At the binary-encounter-Bethe (BEB) theory on Hartree-Fock orbitals with an ωB97M-V threshold level, gaseous BHCl2 (name: dichloroborane) (remark: not checked against measurements) shows an electron-impact total ionization cross section (TICS) at 100 eV of 7.90 Å², an electron-impact total ionization cross section (TICS) at 200 eV of 6.12 Å², an electron-impact total ionization cross section (TICS) at 500 eV of 3.51 Å² and an electron-impact total ionization cross section (TICS) at 1000 eV of 2.11 Å².